First-principles data

Formula	Symmetry	Functional	Anisotropic Eliashberg Tc with SOC [K]
TaPdPt₂	No. 139	anisotropic Eliashberg theory in PBEsol, with spin-orbit coupling	0.0